formula & space group & system & method & remark & result \\
\hline
Zr3Ti3NbN7 & Cm & O substituting for N (site 1 of 7), 1 in 21 & HSE06 & - & electronic DOS in a window of about ±0.4 eV centered on the Fermi energy 0.287 states/eV per atom \\
HfIrRhSn & I$\bar{4}$m2 & neutral Ir vacancy, 32-atom supercell & PBEsol & doubtful: the average over energy may be far from the value at the Fermi level itself, and can even change the other way & electronic DOS in a window of about ±0.4 eV centered on the Fermi energy 0.339 states/eV per atom \\
AuTeH & P$\bar{1}$ & substitutional I on the Te site, 1 in every 12 substituted & HSE06+D3(BJ) & - & electronic DOS in a window of about ±0.4 eV centered on the Fermi energy 0.108 states/eV per atom \\
K2AgVCl6 & P-3m1 & neutral Ag-on-K antisite, 30-atom cell & r2SCAN & doubtful: the cells may be in different spin or electronic states, so their differences needn't come from the stated change & electronic DOS in a window of about ±0.4 eV centered on the Fermi energy 0.078 states/eV per atom; degree of spin polarisation around E$_F$ 94.74 %; maximum local spin moment 1.830 μB \\
L21 Co$_2$FeAl & - & substitutional Ru on the Co site, 12.5% Ru doping & PBEsol & - & electronic DOS in a window of about ±0.4 eV centered on the Fermi energy 0.453 states/eV per atom; degree of spin polarisation around E$_F$ -1.49 %; total magnetization of the cell 18.89 μB; maximum local spin moment 2.763 μB \\
WCo$_5$ & P$\bar{6}$2m & - & PBEsol & - & electronic DOS in a window of about ±0.4 eV centered on the Fermi energy 1.186 states/eV per atom; degree of spin polarisation around E$_F$ -16.07 %; maximum local spin moment 0.859 μB \\
α-Po & - & - & PBEsol & - & electronic DOS in a window of about ±0.4 eV centered on the Fermi energy 0.581 states/eV per atom; shear modulus (VRH average) 10.78 GPa; polycrystalline Young's modulus (Hill) 30.28 GPa; c$_{11}$ 108.7 GPa; c$_{12}$ 24.55 GPa; c$_{44}$ 2.14 GPa \\
ZrTiCuAu$_3$ & Imm2 & - & BEEF-vdW & - & electronic DOS in a window of about ±0.4 eV centered on the Fermi energy 0.573 states/eV per atom; degree of spin polarisation around E$_F$ 23.39 %; maximum local spin moment 0.617 μB \\
ZrAu & P4/nmm & substitutional In on the Au site, 1 in every 16 substituted & AM05 & - & electronic DOS in a window of about ±0.4 eV centered on the Fermi energy 0.545 states/eV per atom \\
MgAgSn & F-43m & neutral Sn-on-Ag antisite, 24-atom cell & LDA & - & electronic DOS in a window of about ±0.4 eV centered on the Fermi energy 0.318 states/eV per atom \\
In$_4$NP$_2$As & Pmm2 & neutral interstitial H, 32-atom supercell & PBEsol & - & electronic DOS in a window of about ±0.4 eV centered on the Fermi energy 0.128 states/eV per atom \\
Au2SnBi2 & P-1 & Cd substituting for Au (7-fold site), 1 in 12 & r2SCAN & - & electronic DOS in a window of about ±0.4 eV centered on the Fermi energy 0.433 states/eV per atom \\